formula, symmetry, system, method, remark, result
W3Mo5, Pmm2, interstitial H, r²SCAN, -, binding energy of one added H atom -0.58 eV; volume that one added H atom takes up 3.2 Å³; change of the cell's net moment with one H atom added 0.00 μB
Ca6MgCu22, R3m, interstitial H, r²SCAN, in a cell of 29 atoms, binding energy of one added H atom 1.11 eV; volume that one added H atom takes up -5.9 Å³
Ru2GaGe, "Fm-3m, #225", H interstitial (H_i), r²SCAN, -, binding energy of one added H atom -0.82 eV; volume that one added H atom takes up 4.8 Å³; change of the cell's net moment with one H atom added 0.00 μB
Y16Pt7Ge8, "Pm, #6", H interstitial (H_i), GGA-PBEsol, -, binding energy of one added H atom 0.94 eV; volume that one added H atom takes up 0.5 Å³; change of the cell's net moment with one H atom added 0.00 μB
Mn2Rh3Sb, "P-3m1, #164", H interstitial (H_i), r²SCAN, -, binding energy of one added H atom -0.48 eV; volume that one added H atom takes up 1.8 Å³; change of the cell's net moment with one H atom added -4.27 μB; net moment lost on adding one H atom 4.27 μB
RuOsSi2, "Fm-3m, #225", H interstitial (H_i), r²SCAN, -, binding energy of one added H atom -1.94 eV; volume that one added H atom takes up 4.5 Å³
Sc6V7C12, "R-3, #148", H interstitial (H_i), r²SCAN, -, binding energy of one added H atom 1.29 eV; volume that one added H atom takes up 0.0 Å³; change of the cell's net moment with one H atom added 0.00 μB
Pd3In7, "Im-3m, #229", H interstitial (H_i), r²SCAN, -, binding energy of one added H atom -0.64 eV; volume that one added H atom takes up 4.8 Å³; change of the cell's net moment with one H atom added 0.00 μB
Sc6Cu16Al7, Fm-3m, interstitial H, r²SCAN, -, binding energy of one added H atom 1.09 eV; volume that one added H atom takes up -3.1 Å³; change of the cell's net moment with one H atom added -1 μB
Ca6Sc4Mg19, F-43m, interstitial H, r²SCAN, -, binding energy of one added H atom 0.98 eV; volume that one added H atom takes up 0.8 Å³; change of the cell's net moment with one H atom added 1.89 μB
BeGa2SnAs4, I-42m, interstitial H, r²SCAN, may include the filling of a band, binding energy of one added H atom -1.68 eV
Sc3Ti3C5, "Cm, #8", H interstitial (H_i), r²SCAN, -, binding energy of one added H atom 1.30 eV; volume that one added H atom takes up -1.4 Å³; change of the cell's net moment with one H atom added -0.99 μB
SmPt4B, "P6/mmm, #191", H interstitial (H_i), r²SCAN, 4f moments left out, binding energy of one added H atom -0.24 eV; volume that one added H atom takes up 3.6 Å³; change of the cell's net moment with one H atom added 0.00 μB
CoScTe, F-43m, interstitial H, r²SCAN, -, binding energy of one added H atom -1.12 eV; volume that one added H atom takes up 7.1 Å³; change of the cell's net moment with one H atom added 1 μB
Fe2Co, "I4/mmm, #139", H interstitial (H_i), r²SCAN, in a cell of 15 atoms, binding energy of one added H atom -0.50 eV; volume that one added H atom takes up 3.3 Å³
Mg5InSb4, "P-3m1, #164", H interstitial (H_i), MS2, in a cell of 30 atoms, binding energy of one added H atom -0.57 eV; volume that one added H atom takes up 11.7 Å³
Ti3Nb7B20, "Pmmm, #47", H interstitial (H_i), r²SCAN, -, binding energy of one added H atom -2.20 eV; volume that one added H atom takes up 2.6 Å³; change of the cell's net moment with one H atom added 0.00 μB
Y2Mg10CuSi, P4/nmm, interstitial H, r²SCAN, -, binding energy of one added H atom 0.85 eV; volume that one added H atom takes up -0.2 Å³; change of the cell's net moment with one H atom added 0.00 μB
Y3In2Al3O12, "Ia-3d, #230", H interstitial (H_i), r²SCAN, may include the filling of a band, binding energy of one added H atom -2.80 eV
InHf3S6, "P-31m, #162", H interstitial (H_i), r²SCAN, -, binding energy of one added H atom -0.41 eV; volume that one added H atom takes up 38.0 Å³; change of the cell's net moment with one H atom added 0.00 μB
Ni9RuCu2, "P-3m1, #164", H interstitial (H_i), r²SCAN, -, binding energy of one added H atom -0.03 eV; volume that one added H atom takes up 2.0 Å³; change of the cell's net moment with one H atom added -0.60 μB; net moment lost on adding one H atom 0.60 μB
Mn2SiO4, "Pnma, #62", H interstitial (H_i), r²SCAN+U, -, binding energy of one added H atom -1.96 eV; volume that one added H atom takes up 1.5 Å³; change of the cell's net moment with one H atom added 1 μB
ordered Ni4Ga0.5Al0.5, "R-3m, #166", H interstitial (H_i), r²SCAN, -, binding energy of one added H atom 0.27 eV; volume that one added H atom takes up 1.9 Å³; change of the cell's net moment with one H atom added -0.80 μB; net moment lost on adding one H atom 0.80 μB
HfV2N3, Immm, interstitial H, r²SCAN, -, binding energy of one added H atom -1.99 eV; volume that one added H atom takes up 5.5 Å³; change of the cell's net moment with one H atom added 0.00 μB
double perovskite Sr2ScTaO6, "P21/c, #14", H interstitial (H_i), r²SCAN, may include the filling of a band, binding energy of one added H atom -2.47 eV
MoTcGe2Si2, "P21/c, #14", H interstitial (H_i), r²SCAN, -, binding energy of one added H atom -1.13 eV; volume that one added H atom takes up 3.0 Å³; change of the cell's net moment with one H atom added 0.00 μB
Pt3In4Sn, "R-3m, #166", H interstitial (H_i), r²SCAN+rVV10, in a cell of 24 atoms, binding energy of one added H atom -0.59 eV; volume that one added H atom takes up 4.9 Å³
Os3IrAl5Si, "P4mm, #99", H interstitial (H_i), GGA-PBEsol, -, binding energy of one added H atom -0.48 eV; volume that one added H atom takes up 4.2 Å³; change of the cell's net moment with one H atom added 0.00 μB
Mn11Fe2Co25, "P-1, #2", H interstitial (H_i), r²SCAN, -, binding energy of one added H atom 0.04 eV; volume that one added H atom takes up 1.5 Å³; change of the cell's net moment with one H atom added -0.72 μB; net moment lost on adding one H atom 0.72 μB
W9Tc11Zn3Si37, "P4mm, #99", H interstitial (H_i), r²SCAN, -, binding energy of one added H atom -1.60 eV
B2AsP, Cmmm, interstitial H, r²SCAN+rVV10, -, binding energy of one added H atom -1.58 eV; volume that one added H atom takes up 6.2 Å³; change of the cell's net moment with one H atom added 1 μB
LiTb6Mg22, "R3m, #160", H interstitial (H_i), r²SCAN, 4f moments left out, binding energy of one added H atom 1.00 eV; volume that one added H atom takes up 0.3 Å³; change of the cell's net moment with one H atom added 0.00 μB